First-principles data

1. cubic LaYOs₄ [No. 216], Zr replacing Y, 1 in 4: HSE06 ΔE_sub 0.04 eV
2. monoclinic La₄GeBiTe₂ [No. 10], Mo replacing Bi, 1 in 4: PBEsol ΔE_sub 4.57 eV
3. L12 FePd₃, Be replacing Pd, 1 in 24: HSE06 (remark: doubtful: it includes the strain energy of another functional's geometry) ΔE_sub -0.33 eV
4. rhombohedral Ti₂InN [No. 166], Al replacing In, 1 in 7: LDA (remark: doubtful: it includes the strain energy of another functional's geometry) ΔE_sub -0.12 eV
5. rhombohedral In₇P₃As₄ [No. 146], Ge replacing As (site 2 of 2), 1 in 8: r2SCAN (remark: doubtful) ΔE_sub 1.54 eV
6. TaMoS4 [R3m], Fe substituting for Ta, 1 in 4: PET-OMat-S (machine-learned potential) (remark: doubtful: it includes the strain energy of another functional's geometry) ΔE_sub 1.75 eV
7. monoclinic La₄SnAsS₂ [No. 10], P replacing As, 1 in 4: HSE06 ΔE_sub 0.04 eV
8. CrMnAl [I4mm], V substituting for Cr, 1 in 9: r2SCAN+rVV10 ΔE_sub -0.54 eV
9. orthorhombic ZnGeO₃ (zinc metagermanate) [No. 62], Se replacing Zn, 1 in 8: PET-OMAD-S (machine-learned potential) ΔE_sub 4.50 eV
10. hexagonal Ti₂MoAlC₂ [No. 186], In replacing Al, 1 in 8: HSE06 ΔE_sub 0.55 eV
11. InGaAl4As6 [Pm], Zn substituting for Al (site 2 of 4), 1 in 16: LDA (remark: doubtful: it includes the strain energy of another functional's geometry) ΔE_sub 1.14 eV
12. triclinic NbMo₃Se₇Te [No. 1], Al replacing Mo (next to 5 Se and 1 Te), 1 in 6: r2SCAN+D3(BJ)-ATM (remark: doubtful: it includes the strain energy of another functional's geometry) ΔE_sub 2.43 eV
13. BaRh2Zn2 [I4/mmm], Sr substituting for Ba, 1 in 5: BEEF-vdW (remark: doubtful: it includes the strain energy of another functional's geometry) ΔE_sub -0.02 eV
14. Zr2Ti2Se5Te3 [P1], As substituting for Te (site 2 of 3), 1 in 9: rVV10 ΔE_sub 0.79 eV
15. clausthalite (lead selenide), Ni replacing Pb, 1 in 16: BLYP (remark: doubtful: it includes the strain energy of another functional's geometry) ΔE_sub 1.74 eV
16. tetragonal Fe₆Ga₂N [No. 123], S replacing N, 1 in 4: r2SCAN ΔE_sub 1.76 eV
17. monoclinic In₆AlP₃As₄ [No. 8], S replacing As (site 4 of 4), 1 in 12: PBEsol ΔE_sub -1.24 eV
18. PdTe2 [Pnma], Br substituting for Te (site 2 of 2), 1 in 16: N12 (remark: doubtful: it includes the strain energy of another functional's geometry) ΔE_sub 0.47 eV
19. SrSi2-type barium disilicide, Ca replacing Ba, 1 in 16: r2SCAN ΔE_sub 0.31 eV
20. monoclinic BaCaMg [No. 12], Na replacing Ca, 1 in 12: SevenNet-0 (machine-learned potential) ΔE_sub 0.10 eV
21. infinite-layer SrCuO₂, Pb replacing Sr, 1 in 8: r2SCAN-L (remark: doubtful: it includes the strain energy of another functional's geometry) ΔE_sub 4.02 eV
22. orthorhombic Ga₄NPAs₂ [No. 38], Si replacing As, 1 in 8: LDA (remark: doubtful: it includes the strain energy of another functional's geometry) ΔE_sub 1.27 eV
23. tetragonal CoIrSi₄ [No. 123], Au replacing Ir, 1 in 4: r2SCAN ΔE_sub 2.04 eV
24. orthorhombic Sr₂Pt₃AgGe₄ [No. 21], In replacing Ge (site 3 of 3), 1 in 12: PBEsol ΔE_sub 0.26 eV
25. CaCuO2 [P4/mmm], Pt substituting for Ca, 1 in 8: LDA (remark: doubtful: it includes the strain energy of another functional's geometry) ΔE_sub 7.78 eV
26. Ti3AlC [R-3m], In substituting for Al, 1 in 7: HSE06 ΔE_sub 0.17 eV
27. tetragonal SrCu₂AsSb [No. 129], Sn replacing Sb, 1 in 8: vdW-DF-C09 (remark: doubtful: it includes the strain energy of another functional's geometry) ΔE_sub 0.45 eV
28. hexagonal Zr₄AlN₃ [No. 194], O replacing N (site 1 of 2), 1 in 18: MACE-MPA-0 (machine-learned potential) ΔE_sub -1.74 eV
29. trigonal Sc₃GeS₂ [No. 164], Bi replacing Ge, 1 in 4: SOGGA (remark: doubtful: it includes the strain energy of another functional's geometry) ΔE_sub 0.71 eV
30. triclinic PdNi₂Ge₂ [No. 1], Au replacing Pd (12-fold site), 1 in 6: PET-OMat-S (machine-learned potential) ΔE_sub 0.97 eV
31. monoclinic Hg₃STe₂ [No. 5], Sb replacing Te, 1 in 8: rev-vdW-DF2 (remark: doubtful: it includes the strain energy of another functional's geometry) ΔE_sub 0.70 eV
32. trigonal W₂SeTe₃ [No. 164], P replacing Se, 1 in 8: r2SCAN+rVV10 (remark: doubtful) ΔE_sub 1.13 eV